The (11-20) surface of Fe2CoNi (R3m) (3.7 Å film) was studied in HISS, where its net magnetization equals 2.25 μB per atom. RuCs₂F₂I₂Br₂ (#69) was studied in r²SCAN, where its net magnetization equals 0.22 μB per atom. Within GGA-PBEsol, LaCrCl6 (Fm-3m) is found to have a net magnetization of 0.38 μB per atom. Within BEEF-vdW, CrGeO₄ (#109) is found to have a net magnetization of 0.33 μB per atom.